Calculations on stannite SnZnCu₂Se₄ ((100)-plane biaxial strain: +1.5%, cell clamped out of plane) with PET-OMat-S+D3(BJ) (machine-learned potential) yield an energy relative to the unstrained cell of 4.196 meV/atom and a mean in-plane stress, positive in tension of 1.902 GPa.